| Compound | System | Theory | Remark | Result |
|---|---|---|---|---|
| (101)-oriented α-cristobalite SiO$_2$ with 4.9 single surface silanol groups per square nanometer | etch step (*O)2SiF2 + CHF3(g) → (*O)SiF3 + *OCHF2 (CHF3 breaking the Si-O back bond; once the site has reacted with 1 HF), in-plane cell area of 1.63 nm² | r2SCAN+rVV10 | so low a frequency is only rough | lower-bound value of the transition structure's imaginary frequency 161 cm⁻¹ |
| otherwise Cl-covered Si(001)-2×1 | reaction Br* + H* → HBr(g) (recombinative desorption) at the two atoms of one dimer (Si-Br and Si-H), 2.36 nm² cell | r2SCAN+rVV10 | the saddle may be that of another motion; so low a frequency is only rough | saddle-point imaginary-mode frequency (lower bound) 151 cm⁻¹ |